We ran DFT (r2SCAN) on a dilute Re solute in HfNbC (Pmn21) and found that its heat of solution of Re is 0.78 eV, its heat of solution of Re at saturation is 1.76 eV and its change of volume by one atom of Re is -5.8 Å³.
We ran DFT (r2SCAN) on Re as a dilute alloying solute in Hf4N5 (hafnium nitride) (#87) and found that its heat of solution of Re is 1.72 eV, its heat of solution of Re at saturation is 1.72 eV and its change of volume by one atom of Re is -3.6 Å³.